When an O atom (bonded to 1 In, 1 Ga and 1 Zn; 3.29 Å from the defect) at an O vacancy holding one H (charge -1; as H on metal; the missing O was bonded to 1 Ga and 2 Zn; nearest metals Zn at 1.6 Å, Ga at 1.7 Å, Zn at 2.1 Å, Zn at 2.8 Å and Zn at 3.7 Å) in amorphous InGaZnO4 of low density (5.24 g/cm³) is calculated with LAK on r2SCAN geometries (remark: such values missed their lab check; a learned potential made the glass; it may ionize in a larger cell; metals trap two of the electrons, and in HSE06 such forms are almost never as stable as charge +1), the quadrupole coupling C_Q of ¹⁷O is 4.07 MHz.